Simulation summary

compound  space group  functional  density of states within about 0.2 eV of the Fermi level [states/eV per atom]  spin polarisation near the Fermi level [%]  largest spin moment on one atom [μB]
BiNPr2  P4/nmm, tetragonal  EV93  3.207  99.52  1.902